Task: estimate the HISS result for a silicon dangling bond bonded to three N with As substituted for the silicon atom, near the interface of Si3N4 on the polar faces of GaN (1.0 Å into the amorphous Si3N4 from interface 2, the N face, (000-1), of GaN against Si3N4) (remark: one site in one model; not checked against measurements).
Answer: passivation reaction energy (negative if exothermic) exchanging atoms with grey As and Si (Fermi level at mid-gap of GaN) 2.57 eV

Q: What does HISS give for As substituting for the Si of a Si dangling bond back-bonded to two N and one O, near the Si4O5N2/Si(001) interface (4.1 Å into the amorphous Si4O5N2 from interface 1) (remark: one site in one model; not checked against measurements)?
A: The passivation reaction energy (negative if exothermic) exchanging atoms with grey As and Si (Fermi level at mid-gap of Si) is 2.63 eV.